Calculated properties

Compound	Space group	Theory	Result
Ca2TeSe	P4/nmm	DFT-HSE06	calculated energy gap 2.27 eV
GeTi	Pm-3m	BLYP	volume 17.2 Å³ per atom